First-principles data

When Ba₃Ir in P6₃/mcm, hexagonal is calculated with the Boltzmann equation for a metal (r²SCAN, scaled by Ziman's formula, with PBEsol's spin-orbit correction), the ρph(77 K) from Ziman's formula (r2SCAN, with any SOC correction) is 11.13 μΩ·cm. When HfZr2C in R-3m is calculated with the Boltzmann equation for a metal (r²SCAN, scaled by Ziman's formula, with PBEsol's spin-orbit correction), the ρph(77 K) from Ziman's formula (r2SCAN, with any SOC correction) is 9.47 μΩ·cm. We ran the Boltzmann equation for a metal (r²SCAN, scaled by Ziman's formula, with PBEsol's spin-orbit correction) on TaSiAs in P4/nmm, tetragonal and found that its ρph(77 K) from Ziman's formula (r2SCAN, with any SOC correction) is 8.28 μΩ·cm. We ran the Boltzmann equation for a metal (r²SCAN, scaled by Ziman's formula, with PBEsol's spin-orbit correction) on MgSn2As2 in R-3m and found that its ρph(77 K) from Ziman's formula (r2SCAN, with any SOC correction) is 7.51 μΩ·cm.